compound	symmetry	functional	least Grüneisen parameter of a zone-centre line above 50 cm⁻¹	highest zone-centre line's Grüneisen parameter	highest zone-centre line's slope with pressure [cm⁻¹ per GPa]	highest vibration at Γ, without the longitudinal shift [cm⁻¹]	slope with pressure of the highest Raman-active line [cm⁻¹ per GPa]	bulk modulus under hydrostatic pressure [GPa]
Ba3Y4O9	R-3c, no. 167	r²SCAN	0.59	1.39	7.90	647	6.51	114